First-principles data

A free-standing 1.45 nm thick (111) film of copper (Cu) (Fm-3m) (7 atomic layers) was studied in DFT (r2SCAN) (remark: this method missed its lab check on elements' work functions), where its work function equals 4.82 eV.
a single Ru adatom on the W_0.75Sb_0.25 top layer of W(110) was studied in r²SCAN+rVV10 (remark: not checked against measurements; the adatom is metastable, as it's lower once it enters or rearranges the surface; the adatom is partly embedded, or the surface buckles under it; the added element's arrangement is assumed), where its hopping diffusion barrier in the easiest direction equals 1.355 eV, its hopping diffusion barrier in the second easiest direction equals 1.380 eV and its barrier for exchange with a surface atom equals 0.138 eV.
Within r²SCAN+rVV10, a shorted capacitor of wurtzite AlN (0001) between NiO2-ended LaNiO3(001) electrodes (8 cation planes thick, cubic perovskite LaNiO3 strained to fit the film, single domain, planes counted from the interface that the polarization points away from) (remark: not checked against measurements; an electrode reconstructed; an interface reacted) is found to have an out-of-plane polar cation-anion offset in cation plane 1 of 1.99 Å, an out-of-plane polar cation-anion offset in cation plane 2 of 0.59 Å, an out-of-plane polar cation-anion offset in cation plane 3 of 0.59 Å, an out-of-plane polar cation-anion offset in cation plane 4 of 0.59 Å, an out-of-plane polar cation-anion offset in cation plane 5 of 0.59 Å and an out-of-plane polar cation-anion offset in cation plane 6 of 0.59 Å.
Within rev-vdW-DF2//r²SCAN+rVV10, the reaction O-H* + Hf(NEtMe)4 → O-Hf(NEtMe)3* + HNEtMe (Hf(NEtMe)4 = tetrakis(ethylmethylamido)hafnium) at a full inhibitor layer of butylphosphonic acid (bound by BuPO3H2 + OH* → PC4H10O3* + H2O; 3.4 per nm²) on amorphous SiO2 with 4.1 OH per nm² (1.45 nm² cell) (remark: not checked against measurements; from a constrained structure, not a true saddle; one patch of a glass that a learned potential made; the slab has a lower form) is found to have a transition-state energy (relative to the separated reactants) of 4.95 eV and an activation barrier (from the adsorbed state) of 5.85 eV.
Within HSEsol, the silicon–zinc complex (SiGa–ZnGa) in IGZO (InGaZnO4) (P2/m) (with its cations ordered, in its lowest form at each charge) (remark: not checked against measurements) is found to have a relaxation volume (charge +1, Fermi level at the valence band top) of 2.1 Å³ and a relaxation volume (charge +1, Fermi level at the conduction band bottom) of 5.7 Å³.
Within hybrid DFT (HSE06), the arsenic–vacancy pair (E center) (AsSi–VSi) in diamond cubic silicon (in its lowest form at each charge) is found to have a change in formation energy at a hydrostatic volume change of -1.5% (charge 0) of -153 meV, a change in formation energy at a hydrostatic volume change of +1.5% (charge 0) of 126 meV, a change in formation energy at -2% biaxial strain in the (001) plane in the most favourable orientation (charge 0) of -556 meV, a change in formation energy at +2% biaxial strain in the (001) plane in the most favourable orientation (charge 0) of 57 meV, a change in formation energy at -1% strain under uniaxial stress along [110] in the most favourable orientation (charge 0) of -227 meV and a change in formation energy at +1% strain under uniaxial stress along [110] in the most favourable orientation (charge 0) of -10 meV.
interstitial C at the Σ5 (310)[001] STGB in L1_2-ordered Al3Sc (one solute atom per 1.06 nm²) was studied in RPBE (remark: not checked against measurements), where its segregation energy from an interstitial site in bulk Al3Sc (negative if bound) (most stable site) equals -0.75 eV.
B2H6 on an otherwise clean Mo(110) surface (coverage 0.89 per nm², reacted: split into B2H5 (on Mo) and H (on Mo), 2 B-H bonds opened) was studied in rev-vdW-DF2 (remark: the same calculation in r2SCAN+rVV10 missed its lab check), where its reactive adsorption energy from the gas (negative if exothermic) equals -3.43 eV.